Simulation summary

LDA gives Rb4RuO4 (No. 12) a net spin moment of 0.22 μ_B/atom.

r²SCAN gives CrGaF6 (No. 143) a net spin moment of 0.38 μ_B/atom.

HSE06 predicts that ScYSe3 (P21/m) has a theoretical band-gap energy of 1.92 eV.

HSE06 gives TiSn3O8 (No. 71) (under biaxial strain of +2% in the (001) plane) a longest Ti–neighbour distance in the first coordination sphere of 2.045 angstrom and a relative change in the (001) interplanar spacing of -0.767 %.

GGA-PBEsol gives Ag3AuO6 (No. 1) a Debye temperature from elastic constants of 305.8 K.

LDA gives MnFePd3Ni3 (No. 12) a theoretical band-gap energy of 0.00 eV.

GGA-PBEsol predicts that Ti2Fe (No. 139) (under biaxial strain of +1.5% in the (110) plane) has a density of electronic states g(E) within roughly 0.2 eV on either side of the Fermi level of 1.218 states/eV per atom, an average band velocity magnitude at E_F of 2.391 10⁵ m/s, an E_strained − E_unstrained of 3.387 meV per atom and an average in-plane stress (σ_xx + σ_yy)/2 (tensile > 0) of 3.217 GPa.

MACE-MPA-0+D3(BJ) (machine-learned potential) gives Ba2In3GaO8 (No. 143) a lowest zone-center optical phonon frequency (negative if imaginary) of -136.2 cm⁻¹.

PET-MAD-S 1.6 (machine-learned potential) gives BeTl2GeTe4 (No. 121) (I-42m atomic arrangement with 33% mixed pairs) a formation enthalpy of -0.28 eV atom⁻¹.

r²SCAN gives KHgN3O6 (No. 146) a cell volume per atom of 14.5 Å3/atom.

OFR2 predicts that Cr5Ir (P4/mmm) (remark: doubtful) has a density of electronic states g(E) within roughly 0.2 eV on either side of the Fermi level of 0.764 states/eV per atom, a DOS spin polarization near E_F of 29.18 % and a highest spin moment of any atom of 1.490 μB.

GGA-PBEsol predicts that Zr3ReAl3Si2 (No. 189) ([0001] axis strained uniaxially by +3%) has a density of electronic states g(E) within roughly 0.2 eV on either side of the Fermi level of 0.554 states/eV per atom, an E_strained − E_unstrained of 8.484 meV per atom and a uniaxial stress σ (positive in tension) of 5.496 GPa.